Calculated properties

Within r²SCAN+rVV10, La₃TlO(111) in Pm3̄m, cubic is found to have a vacuum work function of 3.26 eV.
Within DFT-r2SCAN, Sc₂Au₃(105) in I4/mmm, tetragonal is found to have a vacuum work function of 4.01 eV.
Y₂SnTe(110) in P4/mmm, tetragonal was studied in r²SCAN+rVV10, where its vacuum work function equals 3.87 eV.
Within r²SCAN+rVV10, the (001) surface of CaCo2Si2 in I4/mmm (another cut, no spin) is found to have a vacuum work function of 2.08 eV.
CaCo₂Ge₂(103) in I4/mmm, tetragonal (spin-unpolarized) was studied in r²SCAN+rVV10, where its vacuum work function equals 4.04 eV.
Sc₂Au(001) in Pnma, orthorhombic was studied in DFT-r2SCAN, where its vacuum work function equals 3.02 eV.
Within r²SCAN+rVV10, the (110) surface of Zn3Al in I4/mmm is found to have a vacuum work function of 4.31 eV.
Within DFT-r2SCAN, ScAu(211) in Pm3̄m, cubic is found to have a vacuum work function of 3.48 eV.
inverse perovskite Ba₃PbO(211) in Pm3̄m, cubic was studied in r²SCAN+rVV10, where its vacuum work function equals 2.18 eV.
ZrAu₂Zn(110) in Fm3̄m, cubic was studied in r²SCAN+rVV10, where its vacuum work function equals 4.28 eV.
LiSn₃(112) in I4/mmm, tetragonal was studied in r²SCAN+rVV10, where its vacuum work function equals 3.97 eV.
ScIn₃(111) in I4/mmm, tetragonal was studied in r²SCAN+rVV10, where its vacuum work function equals 3.98 eV.